Calculated properties

HSE06 run on interstitial molecular O2 in amorphous indium gallium oxide (In:Ga = 1:2), void-adjacent site where it sits as triplet O2 in charge state 0, neither O bonded to a metal (remark: a learned potential made the glass; not checked against measurements, and a related check on crystals missed; one site in one model; includes a lasting rearrangement of the glass) finished: U_eff = 0.14 eV
DD-PBE0 run on interstitial molecular O2 in amorphous indium gallium oxide (In:Ga = 3:1), site beside a cavity, triplet O2 when q = 0, metal-bonded through only one O, O–In bond length 2.49 Å (remark: a learned potential made the glass; not checked against measurements, and a related check on crystals missed; one site in one model) finished: U_eff = 0.36 eV
HISS run on O vacancy in the near-interface region of SiO2 on strained Si0.75Ge0.25(001) (matched to Si), distance to interface 1 = 2.7 Å, in a-SiO2, Si coordination number 2 (remark: one site in one model; not converged with the cell's size; the same calculation in HSE06 missed its lab check) finished: disproportionation energy U_eff for 2 D^q → D^(q+1) + D^(q−1), q = +1 = -2.43 eV
HSE06 (relaxed in HSE06) run on N occupying the oxygen site in amorphous 3:1:1 In-Ga-Zn oxide, O site originally coordinated by three Zn (1.96, 2.06, 2.14 Å) and one In (2.08 Å) (remark: a learned potential made the glass; not checked against measurements, and a related check on crystals missed; one site in one model) finished: U_eff = 0.37 eV
HISS run on •Si≡O_3 centre near the Si(001)/SiO2 interface (model 4), d_int = 3.3 Å (in a-SiO2, from interface #1) (remark: one site in one model; its depth differs with its charge; the same calculation in HSE06 missed its lab check) finished: disproportionation energy U_eff for 2 D^q → D^(q+1) + D^(q−1), q = 0 = 1.57 eV
HSE06 run on interstitial molecular O2 in amorphous indium zinc oxide (In:Zn = 1:3), averaged over sites lining the voids (remark: a learned potential made the glass; not checked against measurements, and a related check on crystals missed) finished: U_eff = 0.45 eV
HSE06 run on O interstitial in amorphous InGaZnO4 (cooling rate 3 K/ps), at a site where it rests at charge 0 as a peroxide ion, with O bonded to Ga at 1.89 Å, In at 2.19 Å, and O bonded to Zn at 1.96 Å, In at 2.25 Å, Ga at 2.33 Å (remark: a learned potential made the glass; not checked against measurements, and a related check on crystals missed; a single hole may be bound too weakly; one site in one model) finished: U_eff = -0.75 eV
HSE06 run on O vacancy near the amorphous Hf0.5Zr0.5O2/amorphous SiO2 interface, d = 0.3 Å from interface 1 into a-Hf0.5Zr0.5O2, first shell 1 Si / 1 Zr (remark: one site in one model; a lower structure may be missing; this method missed its lab check) finished: disproportionation energy U_eff for 2 D^q → D^(q+1) + D^(q−1), q = +1 = -1.66 eV
HSE06 run on interstitial molecular O2 in amorphous indium zinc oxide (In:Zn = 5:1), void-adjacent site where it sits as triplet O2 in charge state 0, neither O bonded to a metal (remark: a learned potential made the glass; not checked against measurements, and a related check on crystals missed; one site in one model; includes a lasting rearrangement of the glass) finished: U_eff = 0.10 eV
r2SCAN run on interstitial O in non-crystalline In-Zn oxide of metal ratio In:Zn = 1:5, at a site where it rests at charge 0 as a peroxide ion, with O bonded to In at 2.16 Å, In at 2.21 Å, and O bonded to Zn at 1.97 Å, Zn at 2.00 Å (remark: a learned potential made the glass; not checked against measurements, and a related check on crystals missed; a single hole may be bound too weakly; one site in one model; a lower form of another sort isn't counted) finished: U_eff = -0.25 eV
HSE06 run on C on Si's site near the interface of nitrided SiO2 on the polar faces of 4H-SiC, 5.8 Å into the 4H-SiC from interface 1, the Si face, (0001), of 4H-SiC against nitrided SiO2, at a site bonded to 4 C (remark: one site in one model; this method missed its lab check) finished: disproportionation energy U_eff for 2 D^q → D^(q+1) + D^(q−1), q = +1 = 0.26 eV, disproportionation energy U_eff for 2 D^q → D^(q+1) + D^(q−1), q = 0 = 3.59 eV, disproportionation energy U_eff for 2 D^q → D^(q+1) + D^(q−1), q = -1 = -0.15 eV
TASK run on V_O near the interfaces of a Hf0.5Zr0.5O2/SiO2 bilayer on Si(001), 0.9 Å into the amorphous Hf0.5Zr0.5O2 from interface 3, the second interface of SiO2 with Hf0.5Zr0.5O2, at a site bonded to 1 Si + 2 Zr (remark: one site in one model; the same calculation in HSE06 missed its lab check) finished: disproportionation energy U_eff for 2 D^q → D^(q+1) + D^(q−1), q = 0 = 1.65 eV
HISS run on interstitial H near the interface of HfO2/SiO2 on Si(110), 0.1 Å into the amorphous SiO2 from interface 3, the second interface of SiO2 with HfO2, bonded to 1 O at charge +1, bonded to 2 Hf at charge -1 (remark: one site in one model; the same calculation in HSE06 missed its lab check) finished: disproportionation energy U_eff for 2 D^q → D^(q+1) + D^(q−1), q = 0 = -2.59 eV
DD-PBE0 run on interstitial O in non-crystalline In-Ga oxide of metal ratio In:Ga = 2:1, peroxide dumbbell when relaxed at charge 0, O–In bonds of 2.12/2.19 Å at one end and 2.22/2.25/2.35 Å at the other (remark: a learned potential made the glass; not checked against measurements, and a related check on crystals missed; a single hole may be bound too weakly; one site in one model) finished: U_eff = -1.43 eV
HISS run on N occupying the oxygen site in amorphous 2:1:1 In-Ga-Zn oxide, at an O site with original In–O bond lengths of 2.02, 2.06 and 2.12 Å (remark: a learned potential made the glass; not checked against measurements, and a related check on crystals missed; a single hole may be bound too weakly; one site in one model) finished: U_eff = 0.05 eV
DD-PBE0 run on N on O's site in amorphous In-Ga-Zn oxide (In:Ga:Zn = 1:1:4), at an O site originally bonded to Zn at 1.90 Å, Zn at 1.91 Å, In at 2.07 Å (remark: a learned potential made the glass; not checked against measurements, and a related check on crystals missed; a single hole may be bound too weakly; one site in one model; may include the glass's own relaxation; includes a lasting rearrangement of the glass) finished: U_eff = 0.55 eV
HISS run on interstitial O2 in an amorphous In–Ga–Zn oxide with atomic ratio In:Ga:Zn = 4:1:1, void-adjacent site where it sits as triplet O2 in charge state 0, neither O bonded to a metal (remark: a learned potential made the glass; not checked against measurements, and a related check on crystals missed; one site in one model) finished: U_eff = 0.80 eV
TASK run on an O vacancy near the interface of amorphous HfO2 on amorphous In3GaZn2O8, 6.4 Å into the amorphous In3GaZn2O8 from interface 1, at a site bonded to 1 Ga + 2 In + 1 Zn (remark: one site in one model; not converged with the cell's size; a lower structure may be missing; the same calculation in HSE06 missed its lab check) finished: disproportionation energy U_eff for 2 D^q → D^(q+1) + D^(q−1), q = +1 = -1.71 eV
HISS run on O vacancy near the amorphous Al2O3/amorphous In3GaZn2O8 interface, distance to interface 2 = 4.2 Å, in a-Al2O3, Al coordination number 3 (remark: one site in one model; not converged with the cell's size; an unsure charge correction; a lower structure may be missing; the same calculation in HSE06 missed its lab check) finished: disproportionation energy U_eff for 2 D^q → D^(q+1) + D^(q−1), q = +1 = -1.29 eV
HSE06 run on H_i near the pseudomorphic Si0.75Ge0.25/Si(001) interface, 6.8 Å into Si, measured from interface 1, 2 Si bonds (q = +1), 1 Si bonds (q = -1) (remark: one site in one model; this method missed its lab check) finished: disproportionation energy U_eff for 2 D^q → D^(q+1) + D^(q−1), q = 0 = -0.29 eV
DD-PBE0 run on N occupying the oxygen site in amorphous 3:2:1 In-Ga-Zn oxide, at an O position whose bonds measured 1.86 and 1.95 Å to Ga and 2.15 Å to In before the defect was introduced (remark: a learned potential made the glass; not checked against measurements, and a related check on crystals missed; a single hole may be bound too weakly; one site in one model) finished: U_eff = 0.24 eV
HSE06 run on N on O's site in amorphous Ga-Zn oxide (Ga:Zn = 5:1), at an O site originally bonded to Ga at 1.81 Å, Ga at 1.87 Å, Ga at 1.96 Å (remark: a learned potential made the glass; not checked against measurements, and a related check on crystals missed; a single hole may be bound too weakly; one site in one model) finished: U_eff = -0.02 eV
HSE06 run on N occupying the oxygen site in a-In2O3, at an O site with original In–O bond lengths of 2.10, 2.18, 2.21 and 2.22 Å (remark: a learned potential made the glass; not checked against measurements, and a related check on crystals missed; a single hole may be bound too weakly; one site in one model) finished: U_eff = -0.54 eV
r2SCAN run on Ga vacancy near the interface of Al2O3 on GaN(0001), in GaN, 6.1 Å from interface 1 (GaN (0001), Ga face, against Al2O3), 4 N neighbours (remark: one site in one model; a broken-symmetry spin state; the same calculation in HSE06 missed its lab check) finished: disproportionation energy U_eff for 2 D^q → D^(q+1) + D^(q−1), q = 0 = 0.91 eV
HSE06 (relaxed in HSE06) run on interstitial O2 in an amorphous In–Ga–Zn oxide with atomic ratio In:Ga:Zn = 3:1:2, averaged over sites lining the voids (remark: a learned potential made the glass; not checked against measurements, and a related check on crystals missed) finished: U_eff = 0.19 eV
HISS run on H interstitial near the amorphous Al2O3/amorphous InGa3Zn2O8 interface, amorphous InGa3Zn2O8 layer, 3.0 Å away from interface 2, bonded to 1 oxygen when the charge is +1, and to 1 gallium and 1 indium when it is -1 (remark: one site in one model; not converged with the cell's size; its depth differs with its charge; the same calculation in HSE06 missed its lab check) finished: disproportionation energy U_eff for 2 D^q → D^(q+1) + D^(q−1), q = 0 = -6.85 eV
TASK run on N vacancy near the interface of SiO2 on Si3N4, distance to interface 2 = 0.3 Å, in a-Si3N4, Si coordination number 3 (remark: one site in one model; the same calculation in HSE06 missed its lab check) finished: disproportionation energy U_eff for 2 D^q → D^(q+1) + D^(q−1), q = 0 = -1.38 eV
HSE06 run on nitrogen vacancy near the Si3N4/Si(001) interface, distance to interface 1 = 2.4 Å, in a-Si3N4, Si coordination number 3 (remark: one site in one model; includes a wider rearrangement of the stack; not converged with the cell's size; this method missed its lab check) finished: disproportionation energy U_eff for 2 D^q → D^(q+1) + D^(q−1), q = 0 = -1.39 eV
r2SCAN run on O interstitial in amorphous In-Ga-Zn-O (In:Ga:Zn = 1:1:2), at a site where it rests at charge 0 as a peroxide ion, with O bonded to Ga at 2.13 Å, Zn at 2.16 Å, In at 2.22 Å, and O bonded to Ga at 1.91 Å, Zn at 2.10 Å, Zn at 2.11 Å (remark: a learned potential made the glass; not checked against measurements, and a related check on crystals missed; a single hole may be bound too weakly; one site in one model; includes a lasting rearrangement of the glass) finished: U_eff = -0.22 eV
TASK run on O vacancy near the amorphous HfO2/amorphous Al2O3 interface, d = 0.5 Å from interface 2 into a-Al2O3, first shell 2 Al / 1 Hf (remark: one site in one model; a nearby site is lower; a lower state of another sort isn't counted; not converged with the cell's size; a lower structure may be missing; the same calculation in HSE06 missed its lab check) finished: disproportionation energy U_eff for 2 D^q → D^(q+1) + D^(q−1), q = +1 = -0.14 eV
HSE06 (relaxed in HSE06) run on nitrogen incorporated in place of oxygen in an amorphous In-Ga-O network (In-to-Ga ratio of 1 to 5), at an O position whose bonds measured 1.83 and 1.85 Å to Ga and 2.13 Å to In before the defect was introduced (remark: a learned potential made the glass; not checked against measurements, and a related check on crystals missed; one site in one model) finished: U_eff = 0.69 eV
r2SCAN run on near-interface Ga dangling bond backed by three N, SiO2 on the polar faces of GaN, 0.7 Å deep in GaN, interface 1, Ga-face (0001) GaN/SiO2 (remark: one site in one model; the same calculation in HSE06 failed its lab check on Si and SiC) finished: disproportionation energy U_eff for 2 D^q → D^(q+1) + D^(q−1), q = 0 = 0.76 eV